orthorhombic Cs2Se3Zr (space group Cmcm, orthorhombic), holes in the valence band / r2SCAN with spin–orbit coupling / thermopower at 900 K for a doping level of 1e+18 cm⁻³ 696 μV K⁻¹ / thermopower at 900 K for a doping level of 1e+19 cm⁻³ 498 μV K⁻¹ / thermopower at 900 K for a doping level of 1e+20 cm⁻³ 300 μV K⁻¹ / thermopower at 900 K for a doping level of 1e+21 cm⁻³ 113 μV K⁻¹
monoclinic InN3O9 (space group Cc, monoclinic), electron transport / HSE06 with spin–orbit coupling (remark: The electrons are so heavy that they may hop rather than move in bands, which the calculation assumes) / maximum power factor divided by relaxation time at 300 K 7.9 ×10¹⁰ W/(m K² s) / maximum power factor divided by relaxation time at 600 K 7.0 ×10¹⁰ W/(m K² s) / maximum power factor divided by relaxation time at 900 K 6.2 ×10¹⁰ W/(m K² s)
monoclinic F2OTe (space group P2_1, monoclinic), holes in the valence band / r2SCAN with spin–orbit coupling / thermopower at 600 K for a doping level of 1e+18 cm⁻³ 729 μV K⁻¹ / thermopower at 600 K for a doping level of 1e+19 cm⁻³ 531 μV K⁻¹ / thermopower at 600 K for a doping level of 1e+20 cm⁻³ 334 μV K⁻¹ / thermopower at 600 K for a doping level of 1e+21 cm⁻³ 149 μV K⁻¹
ThNBr (space group P4/nmm), at 600 K / r2SCAN+rVV10 / κL,a 5.5 W/(m K) / lattice thermal conductivity κl in the b direction 5.5 W/(m K) / κ_lat (c axis) 0.79 W/(m K)
BaCu2GeSeS3 (space group P1) / r2SCAN / cell volume per atom 23.8 A^3/atom
monoclinic Rb2Te5 (space group C2/m, monoclinic), electron transport / r2SCAN with spin–orbit coupling (remark: The undoped crystal's own electrons and holes change the coefficient by 10 μV/K or more up to 10¹⁸ per cm³ at 600 K and up to 10¹⁹ at 900 K, and the second set's often at heavier doping and lower temperature too. Those values hang on the gap, and on giving electrons and holes the same relaxation time. r2SCAN usually makes a gap too narrow. HSE06 gives these bands a gap of 0.76 eV) / maximum power factor divided by relaxation time at 300 K 36 ×10¹⁰ W/(m K² s) / maximum power factor divided by relaxation time at 600 K 78 ×10¹⁰ W/(m K² s) / maximum power factor divided by relaxation time at 900 K 110 ×10¹⁰ W/(m K² s)
Tl3NbS4 (space group I-43m), holes / HSE06 with spin–orbit coupling / thermopower at 900 K for a doping level of 1e+18 cm⁻³ 775 μV K⁻¹ / thermopower at 900 K for a doping level of 1e+19 cm⁻³ 576 μV K⁻¹ / thermopower at 900 K for a doping level of 1e+20 cm⁻³ 378 μV K⁻¹ / thermopower at 900 K for a doping level of 1e+21 cm⁻³ 184 μV K⁻¹
tetragonal AgCaF6Sc (space group P4_2nm, tetragonal) / r2SCAN / elastic constant C11 78.7 GPa / elastic constant C12 65.1 GPa / elastic constant C13 59.7 GPa / elastic constant C33 119 GPa / elastic constant C44 10.3 GPa / elastic constant C66 54.7 GPa